Simulation summary

* MoTe3O9 (P31c): DD-r²SCANH with spin-orbit coupling calculated band gap 4.07 eV
* Pb3GeO4 (I-43m), (111) surface: r2SCAN meta-GGA (remark: perhaps lowered by a distortion) surface energy 0.12 J/m²
* Ti3Nb3SbTe13 (R3m), temperature: 600, bands: hse06, doping: 21: Boltzmann transport at a constant relaxation time (r²SCAN's bands fitted to HSE06's, with spin-orbit coupling) thermoelectric power for 10²¹ holes/cm³ at 600 K assuming a constant relaxation time 162 uV/K, conductivity mass for p-type doping of 10²¹ cm⁻³ at 600 K 4.91 m_0, Fermi surface complexity factor at a hole concentration of 10²¹ cm⁻³ and 600 K 0.6, power factor S²σ at optimal hole doping at 600 K for a relaxation time of 10 fs 15.4 μW/(cm K²), maximum p-type power factor along the best axis at 600 K (τ = 10 fs) 16.1 μW/(cm K²), peak σS² along the most favourable axis relative to σS² along the least favourable axis at equal p-type doping (600 K) 1.1
* MgBeTe2 (I-42d), temperature: 300: Boltzmann equation in r²SCAN+rVV10 Tr(κL)/3 at room temperature from DFT (r2SCAN) and the Boltzmann transport equation 15.39 W/m·K, κ_lat along the lowest-conductivity axis (T = 300 K, r2SCAN+rVV10) 14.2 W/m·K, ratio of maximum to minimum directional lattice thermal conductivity at room temperature from the Boltzmann transport equation with the r2SCAN functional 1.13, ⟨Γ/ω⟩ (phonon BTE, r2SCAN, 300 K) 0.48 %, fractional contribution of intermode tunnelling to κph at room temperature from the phonon Boltzmann equation in r2SCAN 0.73 %
* CaMgTe2 (P-3m1), (11-20) surface: r²SCAN+rVV10 surface energy 0.66 J/m²
* Cu2HgSiTeS3 (Cm): r2SCAN meta-GGA density ρ 5.66 g/cm³, ΔE vs. competing phases 91 meV atom⁻¹, cohesive energy per atom 3.38 eV per atom
* Hf2O (P-31m), (11-20) surface: DFT (PBEsol) vacuum work function 3.81 eV
* CaCeAs2 (R-3m): r2SCAN meta-GGA volume 26.6 Å³ per atom
* Hf4N (Pm-3m): r2SCAN meta-GGA calculated band gap 0.00 eV
* BiCu2O2(AsO4) (Pnma): r²SCAN+U volume 12.7 Å³ per atom
* CdGaSbS (I212121): r2SCAN meta-GGA density ρ 5.14 g/cm³, cohesive energy per atom 2.77 eV per atom
* NaLi2BaYCd2Sb4 (P21/m), temperature: 600, bands: hse06, carriers: electrons, doping: 19: strained cells' levels (r²SCAN, without spin-orbit coupling) electron deformation potential 1.1 eV
* Sr3Eu3Mg2Si4O16 (P2/c): r2SCAN meta-GGA (remark: the magnetic order is undecided) net magnetization 0.75 μB/atom
* Mn2CoNi4Cu (I4/mmm): r2SCAN meta-GGA density ρ 8.49 g/cm³, ΔE vs. competing phases 61 meV atom⁻¹, cohesive energy per atom 4.33 eV per atom, density of states at the Fermi level 0.66 per eV per atom
* Cu3Sn2Si3P6 (I-43m): HSEsol calculated smallest direct gap 0.48 eV, density ρ 4.71 g/cm³, ΔE vs. competing phases 47 meV atom⁻¹
* Si5C2N4 (P63cm): HSE06 hybrid DFT heat of formation -0.83 eV per atom
* In3GaS4 (Pm): r2SCAN meta-GGA calculated smallest direct gap 2.20 eV
* Ba7Ru2O12 (P21212): r2SCAN meta-GGA heat of formation -2.36 eV per atom
* YAgTe2 (P3m1): HSE06 hybrid DFT calculated band gap 1.79 eV
* Cs5SiBiAs2 (Pnma): r2SCAN meta-GGA net magnetization 0.00 μB/atom
* CsCl-type DyMg: r2SCAN meta-GGA (remark: 4f moments left out) net magnetization 0.00 μB/atom
* NiZnAs (F-43m): r2SCAN meta-GGA density ρ 7.47 g/cm³, ΔE vs. competing phases 8 meV atom⁻¹, cohesive energy per atom 3.25 eV per atom, density of states at the Fermi level 0.45 per eV per atom
* Ba2RuC18H18Cl6 (P-3): r2SCAN meta-GGA high-frequency dielectric constant ε∞ (r2SCAN) 3.27
* MnSb2S4 (R-3m): r²SCAN+rVV10 (remark: without LO-TO splitting) highest Γ-point phonon frequency 300 cm⁻¹